Calculations on the (010) surface of Ge2N2O (Cmc21) (11.7 Å film) with HSE06@PBE yield an electron affinity of 4.64 eV.

Calculations on a 2D sheet of HfSSe (P2/m, #10) (2L) with MS2 yield an electron affinity of 5.29 eV.